At the transition-state theory on optB88-vdW//r2SCAN+rVV10 level, the reaction O-H* + IMe → O* and (IMe·H)* (IMe = 1,3-dimethylimidazol-2-ylidene) on amorphous SiO2 with 4.1 OH per nm² (1.45 nm² cell, gas at 10 Pa) (remark: r2SCAN+rVV10 missed its lab check on sticking probabilities; no saddle was found; one patch of a glass that a learned potential made; the reference surface relaxed to a lower form; the slab has a lower form) shows a lg(rf / s⁻¹) per site, reverse reaction excluded, T = 250 °C of 4.4. According to LDA on rescaled PBEsol geometries, the close-packed step with a triangular microfacet (type B) between (111) terraces of aluminum (Fm-3m) (unreconstructed, one layer high, from the vicinal (221) surface with terraces 8.2 Å wide) (remark: rough, as it depends on the slab's thickness; such dipoles came out smaller than the few measured ones) has an electric dipole moment of one repeat length of step (positive for work function change ΔΦ < 0) of -0.004 D. According to harmonic transition-state theory on rev-vdW-DF2, PF2O* → PFO* + F* on Ru(0001) (remark: this method missed its lab check on barriers) has a log10(k1/s⁻¹), forward step, T = 200 °C of 4.2, a log10(k1/s⁻¹), forward step, T = 300 °C of 5.8, a log10(k1/s⁻¹), forward step, T = 400 °C of 6.9 and a log10 of the reverse reaction rate per site in s⁻¹ at unit coverages and 300 °C of 6.6. At the DFT-r2SCAN level, the 14 O atoms (those within 4 Å of the defect) at an O vacancy (charge +2; the missing O was bonded to 2 In and 1 Ga; nearest metals In at 2.2 Å, Ga at 2.3 Å, In at 2.4 Å, In at 3.3 Å and Ga at 3.6 Å) in low-density amorphous InGaZnO4 (5.53 g/cm³) (remark: not checked against measurements; a learned potential made the glass; without the cell's charged background, about 0.2 eV higher per unit of positive charge) shows an average defect-induced change in the initial-state O 1s binding energy of the same atoms of 0.23 eV. According to RPBE//rev-vdW-DF2, the reaction Ir(CH3)(CO)3* + H* → Ir(CO)3* + CH4* on Al/Ir-terminated IrAl(110) has an ETS − EIS, with the reactants adsorbed separately as the initial state of 1.03 eV. According to r2SCAN+rVV10, Zn single atom + 2 V_Se (adjacent, both top layer) in free-standing 1H-WSe2 monolayer (where it lands from below) has a Zn Bader charge of 0.05 e, a Zn magnetic moment (Hirshfeld) of 0.00 μB, a spin moment of the whole cell (N↑ − N↓) of 0 μB and a nearest-neighbor Zn–Se distance of 3.41 Å. At the B2GP-PLYP-D3(BJ)//ωB97X-D3(BJ) level, the gas-phase dissociation B(OMe)3 → B(OMe)2 + OCH3 (remark: not checked against measurements) shows a bond dissociation energy D_0 of 5.72 eV. At the transition-state theory on r2SCAN+rVV10 level, the reaction Si-H + H2O → Si-OH + H2 of one molecule with one Si-H bond in hydrogenated amorphous silicon carbonitride (SiCN:H) with 39% H (modelled as Si36N22C28H54) (at one 1.5 Å bond picked as typical, with the attacked Si bonded to 1 H, 1 N and 2 C, and the leaving H to 1 Si) (remark: not checked against measurements; the glass is a bond-switching model; no tunnelling or back reaction) shows a log10 of the pre-exponential factor in s⁻¹ at 25 °C, including the zero-point contribution of 13.1, a common logarithm of the rate constant in s⁻¹ at T = 400 °C, given a molecule neighboring the bond of -2.5, a log10 of the rate in s⁻¹, normalized per bond, at the equilibrium gas loading for 1 bar and 400 °C of -5.5, a log10 of the pre-exponential factor in s⁻¹ at 400 °C, including the zero-point contribution of 11.9, a common logarithm of the rate constant in s⁻¹ at T = 900 °C, given a molecule neighboring the bond of 3.3 and a log10 of the rate in s⁻¹, normalized per bond, at the equilibrium gas loading for 1 bar and 900 °C of -0.7. At the rev-vdW-DF2 level, an adlayer of tmeda on Co(0001) (1.33 nm² cell, tmeda: tetramethylethylenediamine) shows a work function for an areal density of 0.8 adsorbates per nm² of 3.76 eV, a layer-averaged Bader charge of the adsorbates at a surface density of 0.8 nm⁻² of 0.06 e, a work function for an areal density of 1.5 adsorbates per nm² of 3.29 eV, a layer-averaged Bader charge of the adsorbates at a surface density of 1.5 nm⁻² of 0.01 e, a work function for an areal density of 2.3 adsorbates per nm² of 3.23 eV and a layer-averaged Bader charge of the adsorbates at a surface density of 2.3 nm⁻² of -0.02 e. According to r2SCAN-D4//ωB97X-D3(BJ), gaseous Mo(O)EtCl (name: chloro(ethyl)oxomolybdenum) (remark: not checked against measurements; a ground state's spin is unsure) has a vertical IE of 7.37 eV, an adiabatic ionization potential of 7.25 eV, an EA_v of 0.56 eV and an EA_ad (rearranged anion structure) of 2.52 eV. At the ωB97M-V//ωB97X-D3(BJ) level, gaseous SiF3(OH) (name: trifluoro(hydroxy)silane) (remark: not checked against measurements) shows a vertical IE of 13.75 eV and an adiabatic ionization potential of 12.74 eV. At the r2SCAN+rVV10 level, wurtzite GaN with La on 16.7% of the cation sites ((0001) film at +1% biaxial strain, one quasi-random Ga40La8N48 cell) (remark: not checked against measurements) shows a longitudinal sound velocity v33^D of 6.83 km s⁻¹. According to LAK, Ta5Ni4P4 (I4/m) (r2SCAN structure) has a ρ₀λ product along a (constant mean free path approximation) of 25.3 ×10⁻¹⁶ Ω m², a resistivity–mean free path product for transport along c, constant-λ approximation of 21.4 ×10⁻¹⁶ Ω m² and a ρλ product (constant mean free path, from the direction-averaged conductivity) of 23.8 ×10⁻¹⁶ Ω m². According to DD-PBE0 on HSE06 geometries, interstitial Mn in diamond cubic Si (Fd-3m) (charge 0, spin 3/2, about C3v symmetry, nucleus: Si with 4 Si at 2.35 to 2.36 Å, 4.5 Å from the atom with the most spin, mean of 6 alike) has a ∫(ρ↑ − ρ↓) dV over the atom's Voronoi cell of -0.001 electrons. At the scalar-relativistic Hartree-Fock level, the isolated neutral Ne–Na diatomic system (lowest electronic state found, relative to the separate atoms) (remark: not checked against measurements) shows an interatomic potential at 1.4 Å of 5.133 eV, an interatomic potential at 1.5 Å of 3.233 eV, an interatomic potential at 1.6 Å of 2.072 eV, an interatomic potential at 1.8 Å of 0.924 eV, an interatomic potential at 2 Å of 0.483 eV and an interatomic potential at 2.2 Å of 0.301 eV. According to LAK on r2SCAN geometries, an O atom (neighbours Ga at 1.88 Å (which has 4 O), Zn at 2.17 Å (4 O), In at 2.20 Å (6 O), In at 2.23 Å (5 O); 2.69 Å from the defect) at an O vacancy (charge +2; the missing O was bonded to 3 In and 1 Ga; nearest metals Ga at 2.1 Å, In at 2.5 Å, In at 2.5 Å, In at 2.7 Å and In at 3.3 Å) in amorphous mixed oxide of indium, gallium and zinc in the atomic proportions 3:1:1 (remark: such values missed their lab check; a learned potential made the glass) has a C_Q(¹⁷O) of -2.68 MHz and an asymmetry parameter of the nuclear quadrupole interaction of 0.57. At the r2SCAN+rVV10 level, a surface Ta atom (bonded to 10 Ta; level with the surface's top heavy atom; one of 16 alike) of bare Ta(110) shows a shortest Ta-Ta bond distance of 2.78 Å and a maximum Ta–Ta bond length of 3.29 Å. At the transition-state theory on PBEsol with r2SCAN+rVV10's prefactor level, an isolated iridium adatom at a B step on Ir(111) (remark: the same calculation in r2SCAN+rVV10 missed its lab check on barriers) shows a hop-over (roll-over) step-descent rate per path at 25 °C of 190000 s⁻¹, a hop-over (roll-over) step-descent rate per path at 100 °C of 4.8e+06 s⁻¹, a hop-over (roll-over) step-descent rate per path at 250 °C of 1.9e+08 s⁻¹ and a hop-over (roll-over) step-descent rate per path at 400 °C of 1.4e+09 s⁻¹. According to DD-RSH-CAM, an interstitial F atom (F(i)) in tetragonal barium titanate (P4mm) (remark: the perfect host is probably unstable at 0 K; a lower state may be missing; this method missed its lab check) has a trap level Et − Ev (1+/1-) of 2.89 eV and a trap depth Ec − Et (1+/1-) of 1.47 eV. At the transition-state theory on ωB97M-V//PBE0-D3(BJ) level, the gas-phase reaction Si(nBu)(NMe2)3 → SiH(NMe2)3 + C4H8 (C4H8: 1-butene) (remark: not checked against measurements) shows a log10 k∞ (s⁻¹) at 200 °C of -25.1, a log10 k∞ (s⁻¹) at 300 °C of -18.5 and a log10 k∞ (s⁻¹) at 400 °C of -13.8. According to r2SCAN on r2SCAN+rVV10 geometries, the reaction Si-N + H2O → Si-OH + H-N of one molecule with one Si-N bond in amorphous SiOCN with 11 at.% H (Si40O40N18C10H14 model) (at one 1.76 Å bond picked as typical, with the attacked Si bonded to 2 O and 2 N, and the leaving N to 3 Si at angles of 119° and 124° to the bond) (remark: barely checked against measurements; the glass is a bond-switching model; probably about 0.2 eV too low, to judge by coupled cluster on molecules; includes a lasting rearrangement of the glass) has a transition-state energy relative to the gas-phase molecule and pristine glass of 1.60 eV. According to PBE0-D3(BJ), the gas-phase reaction Mo(NMe2)4 → MoH(NMe2)3 + MeN=CH2 has a transition-state imaginary wavenumber (magnitude) of 644 cm^-1, a breaking C-H bond length in the transition state of 1.662 Å, a breaking Mo-N bond length in the transition state of 1.950 Å and a RTS(Mo-H) for bond formation of 1.723 Å. At the r2SCAN ΔSCF level, an In atom (with a share of the trapped electrons; neighbours O at 2.08, 2.13 and 2.13 Å; nearest metal In at 2.71 Å; 3.49 Å from the defect) at interstitial H (charge -1; as a hydroxyl; nearest metals Zn at 2.2 Å, In at 2.6 Å, Zn at 2.9 Å, In at 3.1 Å and In at 3.1 Å) in amorphous indium zinc oxide with an atomic In:Zn ratio of 2:1 (remark: not checked against measurements; a learned potential made the glass; the structure isn't a minimum in HSE06; it may ionize in a larger cell; metals trap two of the electrons, and in HSE06 such forms are almost never as stable as charge +1; includes a lasting rearrangement of the glass; without the cell's charged background, about 0.2 eV higher per unit of positive charge) shows an indium 3d core-level binding energy minus its mean value in the film without defects of -0.01 eV. According to a collision-limit estimate on CCSD(T)//PBE0-D3(BJ) with Lindemann falloff, the gas-phase reaction Al(N(CH3)2)Br2 → AlBr2 + N(CH3)2 (remark: not checked against measurements) has a log10 of the upper-bound rate coefficient in s⁻¹ (300 °C, 100 Pa N2 buffer gas) of -15.8. According to optB88-vdW//rev-vdW-DF2, the reaction Mo((CH3)3CNH)(NH)* → Mo((CH3)3CN)(NH)* + H* on Mo/N-terminated β-Mo2N(001) (remark: the same calculation in rev-vdW-DF2 missed its lab check; the barrier may be too low, as DFT didn't follow the whole path) has a forward activation barrier from the adsorbed reactant of 0.79 eV. At the ωB97X-D3(BJ) level, the product complex of the gas-phase ligand exchange Ir(acac)(CO)2 + SiH3N(CH3)2 → Ir(N(CH3)2)(CO)2 + SiH3OC(CH3)(CHC(CH3)(O)) (singlet; acac: acetylacetonate) shows a length of the Ir–O bond that is cleaved in the reaction of 2.14 Å, an iridium-oxygen bond order from Mayer analysis for the bond that the reaction breaks of 0.25, a length of the Si–N bond that is cleaved in the reaction of 4.82 Å, a silicon-nitrogen bond order from Mayer analysis for the bond that the reaction breaks of 0.00, a r_Ir–N (bond formed during the reaction) of 2.02 Å and a Mayer bond order for the iridium–nitrogen bond established in the course of the reaction of 0.67. According to RPBE on rescaled r2SCAN geometries, the W-C pair (W on Cu's site and interstitial C) in Cu (Fm-3m) (108-site supercell) (remark: not checked against measurements) has an E_bind for the most energetically favourable geometry found (positive if bound) of 1.300 eV. According to harmonic transition-state theory on optB88-vdW//rev-vdW-DF2, the surface reaction HF(ads) → F(ads) + H(ads) on Si-terminated NiSi2(111) (remark: the same calculation in rev-vdW-DF2 missed its lab check on barriers) has a log10(k1/s⁻¹), forward step, T = 200 °C of 7.5, a log10(k1/s⁻¹), forward step, T = 300 °C of 8.2, a log10(k1/s⁻¹), forward step, T = 400 °C of 8.7, a log10 of the reverse reaction rate per site in s⁻¹ at unit coverages and 300 °C of -5.4 and a log10 of the probability of reaction per surface impingement from the gas at 300 °C of -3.8. At the DFT (LDA) level, wurtzite AlN with 16.7% Mg and 16.7% Si on the cation sublattice ((0001) film at +2% biaxial strain, one quasi-random Al32Mg8Si8N48 cell) (remark: not checked against measurements) shows an a-axis length of 3.162 Å and a c-axis lattice parameter of 4.885 Å. According to LAK on r2SCAN geometries, an O vacancy holding one H (charge 0; as H on metal; the missing O was bonded to 3 In and 1 Ga; nearest metals Ga at 1.8 Å, In at 2.2 Å, In at 2.4 Å, In at 2.8 Å and Ga at 3.0 Å) in amorphous indium gallium oxide with an atomic In:Ga ratio of 1:2 (remark: not checked against measurements; a learned potential made the glass; this form is never the stable one in HSE06) has a standard deviation of the full EPR spectrum due to In, Ga and H hyperfine splittings of 251.1 mT, a standard deviation of the complete electron paramagnetic resonance line shape from hyperfine coupling to all indium, gallium and hydrogen nuclei but the single largest contributor of 40.7 mT and a normalized participation ratio of the spin density (~180-atom cell) of 0.045. According to r2SCAN with semicore states, a Zn atom (bonded to 4 O at 1.98 to 2.05 Å) in amorphous indium zinc oxide with an atomic In:Zn ratio of 1:3 (defect-free, quenched sample 2) (remark: such values missed their lab check; a learned potential made the glass) has a ⁶⁷Zn C_Q of -14.7 MHz. At the rev-vdW-DF2 level, the surface step CH2NC* + O* → CHNC* + OH* on the (111) face of molybdenum shows a C-H bond length in the transition state (breaking bond) of 1.44 Å, a r(H···O) of the newly forming bond in the transition structure of 1.29 Å, an absolute value of the transition-state imaginary frequency, frozen slab of 1432 cm^-1, a q_Bader(ads) at the TS of -2.26 e and a zero-point energy correction to the forward activation energy of -0.13 eV.